First-principles data

Ti2VO4 [No. 43] | r²SCAN+U and HSE06 (remark: signs depend on the cell's orientation) | piezoelectric strain constant d15 1.0 pC/N | piezoelectric strain constant d24 0.6 pC/N | piezoelectric strain constant d31 0.2 pC/N | piezoelectric strain constant d32 0.1 pC/N | piezoelectric strain constant d33 1.1 pC/N
Cu2ZnSiTeSe3 [No. 8] | r2SCAN (remark: signs depend on the cell's orientation) | piezoelectric strain constant d31 -0.8 pC/N | piezoelectric strain constant d32 0.3 pC/N | piezoelectric strain constant d33 0.6 pC/N | piezoelectric strain constant d35 -0.3 pC/N
SrAg2SiSeS3 [No. 1] | r2SCAN (remark: signs depend on the cell's orientation) | piezoelectric strain constant d31 3.2 pC/N | piezoelectric strain constant d32 -4.5 pC/N | piezoelectric strain constant d33 0.1 pC/N | piezoelectric strain constant d34 -12.9 pC/N | piezoelectric strain constant d35 6.6 pC/N | piezoelectric strain constant d36 -0.4 pC/N
Nd3FeO6 [No. 36] | r²SCAN+U and HSE06 (remark: signs depend on the cell's orientation) | piezoelectric strain constant d15 5.9 pC/N | piezoelectric strain constant d24 1.9 pC/N | piezoelectric strain constant d31 -0.1 pC/N | piezoelectric strain constant d32 -1.3 pC/N | piezoelectric strain constant d33 1.0 pC/N
C5H8LiNO4 [P1] | r²SCAN+rVV10 and r²SCAN (remark: signs depend on the cell's orientation) | piezoelectric strain constant d21 -4.6 pC/N | piezoelectric strain constant d22 7.1 pC/N | piezoelectric strain constant d23 -0.3 pC/N | piezoelectric strain constant d24 -5.1 pC/N | piezoelectric strain constant d25 -1.0 pC/N | piezoelectric strain constant d26 1.9 pC/N
Au2In2Se3S [C2] | r²SCAN+rVV10 and r²SCAN (remark: signs depend on the cell's orientation) | piezoelectric strain constant d14 4.2 pC/N | piezoelectric strain constant d16 5.8 pC/N | piezoelectric strain constant d21 4.4 pC/N | piezoelectric strain constant d22 -2.7 pC/N | piezoelectric strain constant d23 -2.9 pC/N | piezoelectric strain constant d25 6.9 pC/N
Mg3MnTe4 [No. 31] | r²SCAN+rVV10 and HSE06 (remark: signs depend on the cell's orientation) | piezoelectric strain constant d15 8.9 pC/N | piezoelectric strain constant d24 8.8 pC/N | piezoelectric strain constant d31 3.4 pC/N | piezoelectric strain constant d32 3.4 pC/N | piezoelectric strain constant d33 -6.6 pC/N
Mg4B6O12S [No. 217] | r2SCAN (remark: signs depend on the cell's orientation) | piezoelectric strain constant d14 4.6 pC/N